{"compound": "Ge5 Si2 Sn5", "space_group": "P3m1", "system": "Pb incorporated on the Ge sublattice (site 1 of 5), sublattice concentration 1/15", "method": "PET-MAD-S 1.6+D3(BJ) (machine-learned potential)", "substitution energy [eV]": 0.6}
{"compound": "SrMn2Sb2", "space_group": "P-3m1", "system": "Ge substituting for Sb, 1 in 12", "method": "PBEsol", "substitution energy [eV]": 0.4}
{"compound": "In3 N2 P1", "space_group": "Cmc21", "system": "Ga incorporated on the In sublattice (site 3 of 3), sublattice concentration 1/12", "method": "PET-OMat-S (machine-learned potential)", "substitution energy [eV]": -0.4}
{"compound": "Cu1 In1 S2", "space_group": "R3m", "system": "Cl incorporated on the S sublattice (next to 1 Cu and 3 In), sublattice concentration 1/14", "method": "MACE-MPA-0 (machine-learned potential)", "substitution energy [eV]": 0.6}
{"compound": "L12 TiIr3", "system": "Zr incorporated on the Ti sublattice, sublattice concentration 1/8", "method": "MS-PBEl", "remark": "doubtful: it includes the strain energy of another functional's geometry", "substitution energy [eV]": 0.2}
{"compound": "Zn2SbNi3O8", "space_group": "R-3m", "system": "Au substituting for Zn, 1 in 4", "method": "HSE06", "remark": "not the ground state; doubtful: it includes the strain energy of another functional's geometry", "substitution energy [eV]": 5.4}
{"compound": "Ti3Ta3Ge4", "space_group": "C2", "system": "Si substituting for Ge (site 2 of 3), 1 in 12", "method": "HSE06", "substitution energy [eV]": -0.5}
{"compound": "wolframite-type ScNbO4", "space_group": "P2/c", "system": "Se incorporated on the O sublattice (next to 1 Nb and 2 Sc), sublattice concentration 1/16", "method": "HSE06", "substitution energy [eV]": 5.4}
{"compound": "Ni7 Ru1", "space_group": "Fm-3m", "system": "Pt incorporated on the Ru sublattice, sublattice concentration 1/4", "method": "r2SCAN", "substitution energy [eV]": -0.7}
{"compound": "F1 Pb3 Sr5", "space_group": "Fmmm", "system": "P incorporated on the F sublattice, sublattice concentration 1/4", "method": "HSE06", "remark": "doubtful: a label or description may not fit the structure that was computed", "substitution energy [eV]": 5.0}
{"compound": "2H-NbS2", "space_group": "P63/mmc", "system": "C incorporated on the S sublattice, sublattice concentration 1/16", "method": "rev-vdW-DF2", "remark": "doubtful: it includes the strain energy of another functional's geometry", "substitution energy [eV]": 3.2}
{"compound": "Zr3Ta2C5", "space_group": "C2/m", "system": "Hf substituting for Ta, 1 in 6", "method": "r²SCAN+D3(BJ)-ATM+SOC", "remark": "doubtful: it includes the strain energy of another functional's geometry", "substitution energy [eV]": -0.8}
{"compound": "As4 Ga7 Sb3", "space_group": "P1", "system": "Ge incorporated on the Sb sublattice (site 1 of 3), sublattice concentration 1/6", "method": "r²SCAN+SOC", "remark": "doubtful: it includes the strain energy of another functional's geometry", "substitution energy [eV]": 0.6}
{"compound": "1T-TiTe2", "system": "Zr incorporated on the Ti sublattice, sublattice concentration 1/9", "method": "r²SCAN+D3(BJ)", "substitution energy [eV]": -0.5}
{"compound": "Cd1 S1 Te3 Zn3", "space_group": "Pm", "system": "I incorporated on the Te sublattice (site 3 of 6), sublattice concentration 1/12", "method": "AM05", "remark": "doubtful: it includes the strain energy of another functional's geometry", "substitution energy [eV]": 1.0}
{"compound": "Al1 Co2 Si2", "space_group": "P-3m1", "system": "Sb incorporated on the Si sublattice, sublattice concentration 1/18", "method": "PBEsol", "substitution energy [eV]": 1.7}